Computed values

Q: What does PBE0-D3(BJ)//ωB97X-D3(BJ) give for Cl⁻ production by DEA to gas-phase TeCl(NCO) with Te(NCO) as the neutral fragment (remark: not checked against measurements)?
A: The thermochemical threshold energy at 0 K is -0.94 eV.

Q: What does B2GP-PLYP-D3(BJ)//ωB97X-D3(BJ) give for the gas-phase dissociative electron attachment e⁻ + SH(OMe) → S(OMe)⁻ + H (remark: not checked against measurements)?
A: The thermochemical threshold energy at 0 K is 1.55 eV.

Q: What does ωB97M-V//ωB97X-D3(BJ) give for the gas-phase dissociative electron attachment e⁻ + AsH2(OSiMe3) → AsH(OSiMe3) + H⁻ (remark: not checked against measurements)?
A: The thermochemical threshold energy at 0 K is 2.14 eV.

Q: What does B2GP-PLYP-D3(BJ)//ωB97X-D3(BJ) give for the gas-phase dissociative ionization e⁻ + Mg(OH)(OiPr) → Mg(OiPr)⁺ (rearranged) + OH + 2 e⁻ (remark: not checked against measurements)?
A: The thermochemical threshold energy at 0 K is 11.75 eV.

Task: estimate the r²SCAN-D4//ωB97X-D3(BJ) result for the gas-phase electron-impact dissociative ionization C6F14 + e⁻ → F⁺ + CF3CF2CF2CF2CF2CF2 + 2e⁻ (parent molecule: perfluorohexane).
Answer: thermochemical threshold energy at 0 K 22.66 eV

Q: What does PBE0-D3(BJ)//ωB97X-D3(BJ) give for gas-phase negative ion formation via e⁻ + CrBr2 → CrBr⁻ + Br (remark: not checked against measurements; a ground state's spin is unsure)?
A: The thermochemical threshold energy at 0 K is 1.90 eV.

Task: estimate the r²SCAN-D4//ωB97X-D3(BJ) result for the gas-phase dissociative ionization e⁻ + RhCp(OH2) → RhCp + H2O⁺ + 2 e⁻ (remark: not checked against measurements).
Answer: thermochemical threshold energy at 0 K 13.04 eV

Q: What does ωB97M-V//ωB97X-D3(BJ) give for formation of the CO⁺ fragment ion via e⁻ + Mo(CO) → Mo + CO⁺ + 2e⁻ in the gas phase (remark: not checked against measurements)?
A: The thermochemical threshold energy at 0 K is 14.49 eV.

Q: What does r²SCAN-D4//ωB97X-D3(BJ) give for the gas-phase ion-pair formation e⁻ + GaMe2(CF3) → GaMe2⁺ + CF3⁻ + e⁻ (remark: not checked against measurements)?
A: The thermochemical threshold energy at 0 K is 7.55 eV.

Task: estimate the ωB97M-V//ωB97X-D3(BJ) result for the gas-phase dissociative ionization e⁻ + InMe(NMe2) → InMe⁺ + NMe2 + 2 e⁻ (remark: not checked against measurements).
Answer: thermochemical threshold energy at 0 K 8.43 eV

Q: What does r²SCAN-D4//ωB97X-D3(BJ) give for the gas-phase dissociative electron attachment e⁻ + ZrCpCl3 → ZrCpCl2 + Cl⁻ (remark: not checked against measurements)?
A: The thermochemical threshold energy at 0 K is 1.18 eV.

Task: estimate the B2GP-PLYP-D3(BJ)//ωB97X-D3(BJ) result for the gas-phase dissociative ionization e⁻ + SbO(OH)2 → SbO(OH)⁺ + OH + 2 e⁻ (remark: not checked against measurements).
Answer: thermochemical threshold energy at 0 K 11.57 eV

Q: What does CCSD(T)//ωB97X-D3(BJ) give for the gas-phase dissociative electron attachment e⁻ + GeCl3Br → GeCl3⁻ + Br (remark: not checked against measurements)?
A: The thermochemical threshold energy at 0 K is -0.62 eV.

Task: estimate the ωB97M-V//ωB97X-D3(BJ) result for gas-phase negative ion formation via e⁻ + TeO2Br → TeOBr⁻ + O (remark: not checked against measurements; a ground state's spin is unsure).
Answer: thermochemical threshold energy at 0 K 0.00 eV

Q: What does PBE0-D3(BJ)//ωB97X-D3(BJ) give for gas-phase negative ion formation via e⁻ + HfOCl → HfCl⁻ + O (remark: not checked against measurements)?
A: The thermochemical threshold energy at 0 K is 7.03 eV.

Q: What does ωB97M-V//ωB97X-D3(BJ) give for the gas-phase dissociative electron attachment e⁻ + Ti(OiPr) → Ti⁻ + OiPr (remark: not checked against measurements; a ground state's spin is unsure)?
A: The thermochemical threshold energy at 0 K is 3.82 eV.

Task: estimate the r²SCAN-D4//ωB97X-D3(BJ) result for the gas-phase ion-pair formation e⁻ + GaMe3(NCMe) → GaMe3⁻ + MeCN⁺ + e⁻ (NCMe: acetonitrile) (remark: not checked against measurements).
Answer: thermochemical threshold energy at 0 K 12.18 eV

Task: estimate the ωB97M-V//ωB97X-D3(BJ) result for the gas-phase EI fragmentation pathway Nb(SiH3)Cl4 + e⁻ → [NbCl4]⁺ + SiH3 + 2e⁻ (remark: not checked against measurements).
Answer: thermochemical threshold energy at 0 K 9.29 eV

Task: estimate the ωB97M-V//ωB97X-D3(BJ) result for the gas-phase dissociative ionization e⁻ + NEt3 → CH3CH2N(CH2)CH2CH3⁺ + CH3 + 2 e⁻ (parent molecule: triethylamine).
Answer: thermochemical threshold energy at 0 K 8.62 eV

Q: What does ωB97M-V//ωB97X-D3(BJ) give for the CO⁺ + PtBr2(CO) + 2e⁻ fragmentation channel of gas-phase PtBr2(CO)2 under electron impact (remark: not checked against measurements)?
A: The thermochemical threshold energy at 0 K is 15.88 eV.

Q: What does CCSD(T)//ωB97X-D3(BJ) give for the gas-phase dissociative ionization e⁻ + MeNH2 → CH3⁺ + NH2 + 2 e⁻ (parent molecule: methylamine)?
A: The thermochemical threshold energy at 0 K is 13.33 eV.

Task: estimate the PBE0-D3(BJ)//ωB97X-D3(BJ) result for the gas-phase electron-impact dissociative ionization TeO2Cl + e⁻ → O⁺ + TeOCl + 2e⁻ (remark: not checked against measurements).
Answer: thermochemical threshold energy at 0 K 16.14 eV

Task: estimate the PBE0-D3(BJ)//ωB97X-D3(BJ) result for the gas-phase dissociative electron attachment e⁻ + AlMe2(OH) → AlMe(OH) + CH3⁻ (remark: not checked against measurements).
Answer: thermochemical threshold energy at 0 K 3.44 eV

Task: estimate the B2GP-PLYP-D3(BJ)//ωB97X-D3(BJ) result for the gas-phase ion-pair formation e⁻ + Al(EtCp)Me2 → Al(EtCp)Me⁺ + CH3⁻ + e⁻ (remark: not checked against measurements).
Answer: thermochemical threshold energy at 0 K 8.13 eV